First-principles data

DFT (r2SCAN) predicts that BaNbCuAs2 (space group I-4m2, #119) has a density of 6.463 g/cm³, a mean distance to the nearest neighbour of 2.722 Å, a lattice constant a of 4.061 Å, a lattice constant c of 13.82 Å and a mean distance from the Cu site to its 4 nearest neighbours of 2.537 Å.